- CrMoO6Ti(110) surface (P42nm), outermost layer 3 O, subsurface Cr2Ti2Mo2O6, from the bulk band edges: r2SCAN+U ionisation energy 6.5 eV
- spinel magnesium gallate(110) surface, outermost layer half a plane of O, subsurface half a plane of Ga, half a plane of O and MgGaO2, from the bulk band edges: r²SCAN ionisation energy 7.6 eV
- FeLaN2(01-12) surface (P3121), outermost layer N, subsurface N and FeN, from the bulk band edges: r²SCAN ionisation energy 4.2 eV
- MgMo2O4(100) surface (Fd-3m), outermost layer half a plane of Mo2O4, subsurface Mg, from the bulk band edges: r2SCAN+U ionisation energy 5.8 eV
- N2SiSr(110) surface (P21/c), outermost layer N, subsurface Si, N and Sr, from the bulk band edges: r²SCAN ionisation energy 4.4 eV
- Cu6Fe2SnS8 (P-4m2), (111) surface, ending in Cu4FeS4 over Cu2FeSnS4, from the bulk band edges: HSE06 ionisation energy 6.0 eV
- As2O6Sr(10-10) surface (P63/mcm), outermost layer half a plane of SrO2, subsurface As, from the bulk band edges: HSE06 ionisation energy 8.3 eV
- 1:2 ordered perovskite barium calcium niobate(10-10) surface, outermost layer half a plane of BaCaO, subsurface 2 O, from the bulk band edges: r²SCAN ionisation energy 4.3 eV
- orthorhombic CuGeO3 (Pmma), (001) surface, ending in O over Ge and 2 O, from the bulk band edges: r2SCAN+rVV10 ionisation energy 7.1 eV
- ordered Ga0.5Al1.5O3(10-11) surface (R-3), outermost layer AlO, subsurface O and AlO, from the bulk band edges: r²SCAN ionisation energy 7.4 eV
- Bi2O6Sr(10-11) surface (P-31m), outermost layer O, subsurface O and Bi, from the bulk band edges: r²SCAN ionisation energy 7.6 eV
- tetragonal MnO4V2(001) surface (I41/a), outermost layer half a plane of Mn, subsurface 2 O, from the bulk band edges: r2SCAN+U ionisation energy 4.1 eV